Computed values

| formula | space group | system | theory | remark | result |
|---|---|---|---|---|---|
| BaLu2O4 | Fd-3m | - | r2SCAN | - | volume 17 Å³/atom |
| VNbWRu3 | P4mm | +1.6% biaxial strain in the (001) plane, other dimensions held | PBEsol | - | computed band gap 0.0 eV |
| Sb2STe2 | C2/m | - | mBEEF | - | density of states within about 0.2 eV of the Fermi level 0.320 states/eV per atom |
| Pt4NiCuGa2 | P4/mmm | - | LDA | doubtful: it includes the strain energy of another functional's geometry | formation energy -0.4 eV/atom |